Crystal; Symmetry; System; Functional; Remark; Result
tetragonal TaV2W3; P4/mmm; (110) surface plane, d_slab = 8.8 Å; DFT (r2SCAN); -; surface energy per unit area 3.04 J/m2
tetragonal Rh8Pd; I4/mmm; (110) surface plane, d_slab = 11.4 Å; WC; -; WF 5.03 eV
orthorhombic CrMnSb2O8; Cmmm; (010) surface plane, d_slab = 9.9 Å; r2SCAN+rVV10; "not the ground state; doubtful: it includes the strain energy of another functional's geometry"; surface energy per unit area 0.85 J/m2
orthorhombic Pb4SnSe2Te3; Fmm2; substitutional Bi on the Pb site (site 3 of 4), 1 of 12 replaced; GAM; doubtful; substitution energy 1.11 eV
gamma-InSe; R3m; sheet, 1 layer; PBEsol+D3(BJ); doubtful: it includes the strain energy of another functional's geometry; formation energy per atom -0.33 eV/atom
hexagonal Sr2CuZn2Sb3; P63/mmc; neutral Zn-on-Cu antisite, 48-site supercell, all Δμ = 0 relative to the elemental phases; hybrid DFT (HSE06); doubtful: it includes the strain energy of another functional's geometry; formation enthalpy 0.58 eV
orthorhombic Al5P2AsSb2; Imm2; -; DFT (r2SCAN); -; formation energy per atom -0.48 eV/atom
orthorhombic MgAl2O4; Cmcm; substitutional Ta on the Al site, 1 of 12 replaced; r2SCAN+D3(BJ); -; "total magnetic moment per cell 2 Bohr magnetons; largest single-site spin moment (m_max) 0.867 Bohr magnetons"
CrIr; P-6m2; (11-20) surface, 9.3 Å film; hybrid DFT (HSE06); -; theoretical band-gap energy 0.00 eV
tetragonal LaAg6Al2; P4/mmm; -; OFR2; -; density of states N(E) averaged over approximately EF ± 0.4 eV 0.424 states/eV per atom
tetragonal CoPd8; I4/mmm; -; r2SCAN-L; -; magnetization M 0.53 μB per atom
orthorhombic InAl2NP2; Imm2; (100) surface plane, d_slab = 5.6 Å; r2SCAN+D4; -; surface energy per unit area 1.21 J/m2
Ba2Cu3O5; Immm; (010) surface, 5.9 Å film; BEEF-vdW; -; WF 4.08 eV
hexagonal Cu3Al; P63/mmc; (0001) surface plane, d_slab = 8.4 Å; HSE12s; -; WF 4.74 eV
tetragonal Pt5InGe; P4/mmm; neutral vacancy on the In sublattice, 28-site supercell, all Δμ = 0 relative to the elemental phases; r2SCAN+SOC; -; formation enthalpy 3.30 eV
monoclinic Sn2PtS5Se; Cm; -; PET-MAD-S 1.6+D3(BJ) (machine-learned potential); -; lowest optical-branch frequency at the BZ center (negative for an imaginary mode) 65.78 cm⁻¹
tetragonal BeCN2; I-42d; -; M11; -; "theoretical max. energy gap near EF 10.86 eV; theoretical energy gap between occupied and unoccupied states 10.86 eV"
triclinic Mg4ZnSTe3Se; P1; -; DFT (PBEsol); -; "hole effective mass (harmonic mean over directions) 0.473 m₀; median optical transition energy 5.077 eV; mixing enthalpy with respect to P1 Mg4ZnSSe4 and P1 Mg4ZnSTe4 8.589 meV per atom"
trigonal TlNiGaF6; P312; neutral vacancy on the F sublattice, 27-atom supercell; DFT (PBEsol); -; "total magnetic moment per cell 5 Bohr magnetons; largest single-site spin moment (m_max) 1.667 Bohr magnetons"
rhombohedral AcOH; R-3m; (10-10) surface plane, d_slab = 4.8 Å; hybrid DFT (HSE06); -; theoretical Eg^dir 2.395 eV
monoclinic In4Al2NP5; Pm; substitutional Si on the Al site (site 2 of 2), 1 of 4 replaced; OFR2; doubtful: it includes the strain energy of another functional's geometry; substitution energy 1.46 eV
tetragonal BaAuZn2Si; I4mm; (100) surface plane, d_slab = 8.8 Å; DFT-LDA; -; WF 3.71 eV
tetragonal FeCo4Ga3; P4/mmm; substitutional Ni on the Fe site, 1 of 4 replaced; DFT (PBEsol); -; "density of states N(E) averaged over approximately EF ± 0.4 eV 0.627 states/eV per atom; spin polarisation near the Fermi level -15.13 %; largest single-site spin moment (m_max) 2.798 Bohr magnetons"
4H-Ag; -; substitutional Ga dopant (site 2 of 2), x_Ga = 25%; DFT (r2SCAN); -; "cell length a 2.931 Å; unit-cell parameter c 9.157 Å; average nearest-neighbor distance at the 12-coordinate dopant site 2.858 Å; atomic volume change ΔΩ/Ω0 -1.624 %"
LaRh2CoGa4; R-3m; (11-20) surface, 4.2 Å film; DFT (PBEsol); -; density of states N(E) averaged over approximately EF ± 0.2 eV 0.660 states/eV per atom
hexagonal Hf2As; P-62m; (10-10) surface plane, d_slab = 6.2 Å; DFT (r2SCAN); -; density of states N(E) averaged over approximately EF ± 0.2 eV 0.712 states/eV per atom
rhombohedral Ti8C5; R-3m; substitutional Si on the C site (site 3 of 3), 1 of 10 replaced; MS1; doubtful: it includes the strain energy of another functional's geometry; substitution energy 3.90 eV
NaCaCrH6; F-43m; Mn substituting for Cr, 1 in 4; DFT (r2SCAN); -; "cell length a 7.208 Å; average nearest-neighbor distance at the 6-coordinate dopant site 1.632 Å; atomic volume change ΔΩ/Ω0 -1.054 %"
MgCN2; R-3m; Zr substituting for Mg, 1 in 16; DFT-LDA; -; "total magnetic moment per cell 2 Bohr magnetons; largest single-site spin moment (m_max) 0.960 Bohr magnetons"
monoclinic Ir5Co; Pm; -; PBEsol+DMFT; -; "highest long-lived on-site d-electron moment in the paramagnetic (PM) phase 0.662 Bohr magnetons; maximum instantaneous local moment of a d shell 1.629 Bohr magnetons; quasiparticle mass enhancement 1.327"
Ag2CdGeSe3Te; Cm; -; DFT (r2SCAN); -; mean atomic volume 27.8 Å^3/atom
monoclinic Sr2InSn; P21/m; (100) surface plane, d_slab = 18.7 Å; rev-vdW-DF2; -; density of states N(E) averaged over approximately EF ± 0.2 eV 0.604 states/eV per atom